First-principles data

* SeOF2 in Pca21, at 4 GPa: r2SCAN+D3(BJ) lowest q = 0 optical phonon frequency ν_opt (minus sign if imaginary) 44.12 cm-1
* NbTa2W3 in No. 164: PET-OMat-S (machine-learned potential) lowest q = 0 optical phonon frequency ν_opt (minus sign if imaginary) 128.3 cm-1
* β-cristobalite SiO2 in No. 122, strained +1.5% in shear between [110] and [001]: r2SCAN lowest q = 0 optical phonon frequency ν_opt (minus sign if imaginary) 136.8 cm-1
* Te2Se in P63mc, +3% uniaxial strain along [1-100], other dimensions held: LDA lowest q = 0 optical phonon frequency ν_opt (minus sign if imaginary) 24.82 cm-1